{"formula": "Ca2Pd4InSb3", "sg": "P-4m2", "case": "neutral In-on-Pd antisite (site 3 of 3), 30-atom cell", "xc": "r2SCAN+rVV10+SOC", "mean density of states in a window of roughly ±0.4 eV centred on E_F [states/eV per atom]": 0.431}
{"formula": "uranium iridium silicide (UIrSi)", "sg": "Pnma, #62", "xc": "DFT (PBEsol)", "mean density of states in a window of roughly ±0.4 eV centred on E_F [states/eV per atom]": 1.707, "spin polarization near E_F [%]": 42.73, "maximum atom-resolved spin moment [Bohr magnetons]": 0.992}
{"formula": "VP2S6", "sg": "R3, #146", "case": "2D form, 1 monolayer", "xc": "TASK", "maximum atom-resolved spin moment [Bohr magnetons]": 1.637}
{"formula": "AlSiO3", "case": "(10-10) slab, approximately 8 Å thick, indexed in the ordered unit cell, with Te on the outermost O sites", "xc": "rVV10", "ionization potential (IP) [eV]": 3.61}